r2SCAN+rVV10 predicts that Pd4SbAs (Cmc2_1, #36) has a shear elastic modulus of 37 GPa and an E of 103 GPa.
DFT-r2SCAN gives BaNb7O9 (P4/mmm) a r2SCAN λ⟨ω²⟩ with spin-orbit correction where applied of 351 meV² and a logarithmic average phonon frequency ω_log of 27.8 meV.
r2SCAN+U gives Gd3CuO6 (gadolinium copper oxide) (P-1, #2) (temperature: 300) a 4-phonon to total scattering rate ratio τ_4ph⁻¹/τ_tot⁻¹ for heat-carrying modes (phonon BTE, r2SCAN+U, 300 K) of 14.6 % and a MFP above which phonons contribute half of κL at 300 K from the Boltzmann transport equation with r²SCAN+U of 19.5 nm.
DFT-r2SCAN gives Ba3Te2O9 (P6_3/mmc, #194) a bulk elastic modulus of 76 GPa.
phonons at Γ and the response to a field (r2SCAN) predicts that MgZnTeSe (R3m, #160) has a relative permittivity εr (static, AMSET input) of 8.5 and an effective polar optical phonon energy of 32 meV.
DFT-r2SCAN gives a (11-2)-oriented surface of lanthanum(III) molybdate (La2Mo3O12) (C2/c, #15) a specific surface energy of 0.54 J m-2.
DFT-r2SCAN predicts that SrCaSi4 (I-4m2) has an average volume per atom of 21.6 Å3/atom.
r2SCAN+rVV10 predicts that Rb2Zn5Sb4 (Cmcm) has a ΔHf of -0.30 eV/atom.
DFT-r2SCAN predicts that beta-TiCu3 has an RMS Fermi velocity vF,rms of 3.13 10⁵ m/s, an intraband plasma frequency for a-axis polarisation of 3.28 eV, a plasma frequency along the b axis of 4.29 eV and an intraband plasma frequency for c-axis polarisation of 3.13 eV.
DFT-r2SCAN gives GaGeBr (Cmcm, #63) a ρ of 4.44 g/cm3, an energy above the convex hull of competing phases of -16 meV/atom and an E_coh of 3.13 eV/atom.
Boltzmann equation in r2SCAN+rVV10, with Te's mass set to 79 gives Ga4GeSb2Te (I-42m, #121) (temperature: 300, mass of: Te, mass: 79.0) an average lattice thermal conductivity at 300 K (BTE, r2SCAN) with the atomic mass of one element changed of 13.04 W/m-K, a maximum directional κL at 300 K from the r2SCAN phonon Boltzmann transport equation with one element's mass modified of 13.52 W/m-K, a lattice thermal conductivity along the least conductive direction at 300 K (BTE, r2SCAN, one element's atomic mass modified) of 12.08 W/m-K, a lattice thermal conductivity anisotropy κ_max/κ_min at 300 K with one element's mass changed (BTE, r2SCAN) of 1.12, a direction-averaged κL at 300 K without isotope scattering (r2SCAN phonon BTE, modified atomic mass for one element) of 13.29 W/m-K and an average phonon linewidth-to-frequency ratio at 300 K from the r2SCAN Boltzmann transport equation with the mass of one element modified of 0.79 %.
DFT-r2SCAN gives the Th-Pt-Al compound Th2Pt3Al5 (Cmc2_1, #36) an electron–phonon coupling constant times mean square phonon energy of 115 meV² and a r2SCAN logarithmically averaged phonon energy ħω_log of 12.3 meV.
r2SCAN+rVV10 predicts that AuTe2I (Pmma, #51) has a net magnetic moment μ of 0.00 Bohr magnetons per atom.
perturbation theory (r2SCAN) predicts that AGGS (AgGaGeS4) (I-4, #82) has an optical dielectric constant (AMSET input) of 5.7.
r2SCAN+rVV10 predicts that C8N2F4 (C2, #5) has a net magnetic moment μ of 0.00 Bohr magnetons per atom.
DFT-r2SCAN predicts that a (114)-oriented surface of Ca-Hg-In compound CaHg5In2 (I4/mmm, #139) has a specific surface energy of 0.38 J m-2.